LaPdZnGe2 (I-4m2) by WC => density of states within about 0.2 eV of the Fermi energy 0.259 states/eV per atom
Al$_3$Rh (#59) by MS-B86bl => computed band gap 0.00 eV
InPd$_3$Ca$_2$ (#166) by HSE => computed band gap 0.00 eV
Zn$_3$CaBa$_2$O$_3$S$_3$ (#146), -1.5% (0001) biaxial strain by r²SCAN => E(ε) − E(0) 3.659 meV/atom, average in-plane stress (tensile positive) -2.008 GPa
NiSrSeO$_6$ (#149), at a pressure of 6 GPa by LDA (remark: doubtful) => direction-averaged optical dielectric constant 5.771, directionally averaged long-wavelength refractive index 2.402
RuScNaH$_6$ (#216) by PET-OMAD-S (machine-learned potential) (remark: without LO-TO splitting) => highest phonon wavenumber at q = 0 (without LO–TO splitting) 1891 cm^-1
ordered Pd$_2$In$_{0.5}$Ga$_{0.5}$Al$_2$ (#12) by r²SCAN => lattice constant a 12.79 angstrom, cell length b 4.302 angstrom, lattice constant c 7.497 angstrom, volumetric mass density 7.133 g/cm^3, ⟨d$_{NN}$⟩ 2.519 angstrom, angle β between the conventional lattice vectors a and c 125.8 deg
Al3P2As (Cm) by HSE => computed min. direct gap 2.274 eV, direction-averaged hole mass m$_h$ (harmonic mean) 0.348 m0
Zn$_2$Ba$_3$O$_5$ (#71) by r2SCAN+rVV10 => atomic volume 16.6 A^3/atom
PtKCsH$_2$ (#160) by WC => E$_f$ -0.38 eV atom⁻¹
Ni$_2$W (#71) by r²SCAN => E$_f$ -0.03 eV atom⁻¹
2H-YCuO2 (P63/mmc), +1.6% uniaxial strain along [0001] by r²SCAN => strain averaged over the two transverse directions -0.557 %
Ta4CoCuAl4 (Amm2) by HSE => computed band gap 0.00 eV
RhW$_2$ (#227) by HSE => computed band gap 0.00 eV
Ag$_3$Mg$_2$Ca (#123) by PET-OMat-S (machine-learned potential) => C$_{44}$ 29.42 GPa, Poisson's ratio (Hill) 0.317, polycrystalline P-wave velocity 3.820 km/s, transverse elastic wave velocity in the polycrystal 1.978 km/s, θ$_D$ from the mean sound velocity 239.4 K
ordered Sc$_{0.4}$In$_{0.4}$Al$_{0.2}$N (#166) by PET-OMAD-S (machine-learned potential) => atomic volume 11.1 A^3/atom
W$_2$V$_2$O$_{11}$ (#166) by r2SCAN+D3(BJ) => computed band gap 0.96 eV
ordered Zr$_{0.5}$Ti$_{0.5}$CoCuIn (#115), +0.8% (110) biaxial strain by PET-MAD-S 1.6 (machine-learned potential) (remark: without LO-TO splitting) => highest phonon wavenumber at q = 0 (without LO–TO splitting) 232 cm^-1
AlSc$_3$O (#65) by WC => computed band gap 0.00 eV
NiCoIn$_2$Sb$_2$ (#160) by PET-OMat-S (machine-learned potential) => E$_f$ -0.09 eV atom⁻¹
chalcopyrite silver thioaluminate by PET-OMat-S (machine-learned potential) (remark: without LO-TO splitting) => highest phonon wavenumber at q = 0 (without LO–TO splitting) 420 cm^-1
Zr$_3$ZnO (#221) by HSE12 => density of states within about 0.4 eV of the Fermi energy 0.692 states/eV per atom, highest Γ-point phonon frequency of the simulation cell 502.0 cm^-1
AlAgSiS$_4$ (#82) by r²SCAN (remark: without LO-TO splitting) => highest phonon wavenumber at q = 0 (without LO–TO splitting) 524 cm^-1
In$_3$CuCo (#156), +1% (11$\bar{2}$0) biaxial strain by PBEsol+DMFT => largest local d moment surviving at long times in the paramagnet 0.217 μ_B, max. instantaneous d moment 1.400 μ_B, quasiparticle mass renormalization 1.367
Ag$_2$Li$_4$La (#139) by PET-OMAD-S (machine-learned potential) => lowest optical phonon frequency at Γ (imaginary shown as negative) 36.03 cm^-1
Zr2SiAsTe2 (P-4m2), +1.5% biaxial strain in the (001) plane by r2SCAN+D3(BJ) => lattice constant a 3.784 angstrom, lattice constant c 9.790 angstrom, volumetric mass density 6.406 g/cm^3, ⟨d$_{NN}$⟩ 2.820 angstrom, shortest Zr–neighbor distance in the first coordination shell 2.795 angstrom, first-shell Zr bond distance (max.) 2.989 angstrom
SnPbSi2CGe3 (Cm) by r²SCAN => average nearest-neighbor distance for tin atoms 2.329 angstrom, average nearest-neighbor distance for lead atoms 2.337 angstrom
LuCaSe$_2$ (#166) by GGA-PBEsol => lowest optical phonon frequency at Γ (imaginary shown as negative) 130.2 cm^-1, ρ$_{ph}$(300 K) in the ab plane 20.36 μΩ-cm, phonon-limited electrical resistivity ρ$_c$ at 300 K 28.00 μΩ-cm, electron-phonon coupling strength λ 0.338, mean free path of electrons at 300 K 7.889 nm
AgCu$_4$ (#12) by HSE => atomic volume 13.2 A^3/atom
ordered Sc$_{0.5}$Al$_{0.5}$N (#156), at a pressure of 7.5 GPa by GW (G0W0@HSE06) => computed min. direct gap 5.090 eV
ordered GaTe$_{0.75}$Se$_{0.25}$ (#156) by M08-HX => computed band gap 3.25 eV
Zn$_2$BaGe$_2$ (#69) by HSE (remark: doubtful: it includes the strain energy of another functional's geometry) => E$_f$ -0.42 eV atom⁻¹